Q: What does r2SCAN meta-GGA give for the point defect Na_i in ordered Ge0.25Si0.75 (#115) (an ordered alloy) (remark: may be far off, from a poor partition)?
A: The QTAIM charge of the Na atom with the defect in the +1 charge state is 0.78 e.